r2SCAN gives Sc2GeTe4 (C2/m) a density of 5.33 g/cm^3, an energy relative to competing phases of 49 meV/atom and a cohesive energy E_c of 4.00 eV/atom.
r²SCAN+rVV10 gives orthorhombic tantalum palladium selenide Ta2Pd3Se8 (Pbam, orthorhombic) a density of 7.48 g/cm^3, an energy relative to competing phases of -40 meV/atom and a cohesive energy E_c of 4.67 eV/atom.
r2SCAN predicts that SrCu4P3 (P4/mmm) has a density of 5.88 g/cm^3, an energy relative to competing phases of 9 meV/atom, a cohesive energy E_c of 3.90 eV/atom and a DOS at the Fermi level of 0.28 per eV per atom.
r2SCAN predicts that HoPt3 (Pm-3m) has a density of 18.39 g/cm^3, an energy relative to competing phases of -107 meV/atom and a DOS at the Fermi level of 0.72 per eV per atom.
r²SCAN+rVV10 predicts that monoclinic terbium telluride Tb5Te6 (C2/m, monoclinic) has a density of 7.52 g/cm^3, an energy relative to competing phases of 21 meV/atom and a DOS at the Fermi level of 0.35 per eV per atom.
r²SCAN+D4 predicts that Sc2C (P-3m1) has a density of 3.16 g/cm^3, an energy relative to competing phases of 27 meV/atom and a DOS at the Fermi level of 0.44 per eV per atom.
r²SCAN+rVV10 gives triclinic silver chloride AgCl2 (P-1, triclinic) a density of 4.19 g/cm^3, an energy relative to competing phases of 14 meV/atom and a cohesive energy E_c of 2.49 eV/atom.
r2SCAN gives cubic rubidium aluminum oxide RbAlO2 (Fd-3m, cubic) a density of 3.71 g/cm^3, an energy relative to competing phases of 22 meV/atom and a cohesive energy E_c of 5.27 eV/atom.
r²SCAN+rVV10 predicts that BeGeAs2 (I-42d) has a density of 4.90 g/cm^3, an energy relative to competing phases of -66 meV/atom and a cohesive energy E_c of 3.76 eV/atom.
r2SCAN gives triclinic lithium silver fluoride LiAg6F12 (P-1, triclinic) a density of 5.54 g/cm^3, an energy relative to competing phases of 47 meV/atom and a cohesive energy E_c of 3.00 eV/atom.
r2SCAN gives LaCu2Ge2 (I4/mmm) a density of 7.56 g/cm^3, an energy relative to competing phases of -60 meV/atom, a cohesive energy E_c of 4.50 eV/atom and a DOS at the Fermi level of 0.29 per eV per atom.
r2SCAN predicts that orthorhombic potassium zinc scandium telluride KZnScTe3 (Cmcm, orthorhombic) has a density of 4.68 g/cm^3, an energy relative to competing phases of 8 meV/atom and a cohesive energy E_c of 3.37 eV/atom.
r²SCAN+U predicts that triclinic radium vanadium oxide RaV13O18 (P1, triclinic) has a density of 5.62 g/cm^3 and an energy relative to competing phases of -3 meV/atom.
rev-vdW-DF2 gives ilmenite KSbO3 a density of 4.44 g/cm^3 and an energy relative to competing phases of -84 meV/atom.
r2SCAN gives hexagonal Sr-Rh-Bi compound Sr2Rh12Bi7 (P-6, hexagonal) a density of 11.41 g/cm^3, an energy relative to competing phases of 86 meV/atom, a cohesive energy E_c of 4.24 eV/atom and a DOS at the Fermi level of 0.70 per eV per atom.
r2SCAN gives Ba5Ta4O15 (P-3m1) a density of 7.94 g/cm^3, an energy relative to competing phases of -41 meV/atom and a cohesive energy E_c of 6.84 eV/atom.
r2SCAN predicts that Ruddlesden–Popper Sr4V3O10 has a density of 5.37 g/cm^3, an energy relative to competing phases of 0 meV/atom and a cohesive energy E_c of 5.96 eV/atom.
r2SCAN predicts that monoclinic barium tin sulfide Ba2SnS4 (P2_1/c, monoclinic) has a density of 4.21 g/cm^3, an energy relative to competing phases of -7 meV/atom and a cohesive energy E_c of 4.42 eV/atom. When Ba2SnS4 (P21/c) is measured, the density is 4.09 g/cm³ (α, monoclinic, directly measured density).
r²SCAN+rVV10 predicts that trigonal magnesium zinc arsenide MgZn2As2 (P-3m1, trigonal) has a density of 5.39 g/cm^3, an energy relative to competing phases of -29 meV/atom and a cohesive energy E_c of 2.69 eV/atom.
r2SCAN predicts that hexagonal Ca-Cu-Bi compound CaCuBi (P6_3/mmc, hexagonal) has a density of 6.97 g/cm^3, an energy relative to competing phases of 51 meV/atom, a cohesive energy E_c of 3.33 eV/atom and a DOS at the Fermi level of 0.03 per eV per atom.
r2SCAN predicts that hexagonal titanium cadmium carbide Ti2CdC (P6_3/mmc, hexagonal) has a density of 6.13 g/cm^3, an energy relative to competing phases of 14 meV/atom, a cohesive energy E_c of 5.14 eV/atom and a DOS at the Fermi level of 0.46 per eV per atom.
r2SCAN gives Lu3AlN2 (P63/mmc) a density of 9.65 g/cm^3, an energy relative to competing phases of 95 meV/atom, a cohesive energy E_c of 5.80 eV/atom and a DOS at the Fermi level of 0.31 per eV per atom.
r2SCAN gives Mn5Sn7 (I4mm) a density of 7.20 g/cm^3, an energy relative to competing phases of 79 meV/atom, a cohesive energy E_c of 3.21 eV/atom and a DOS at the Fermi level of 0.50 per eV per atom.
r2SCAN predicts that O3-NaCrO2 has a density of 4.39 g/cm^3, an energy relative to competing phases of -150 meV/atom and a cohesive energy E_c of 4.85 eV/atom.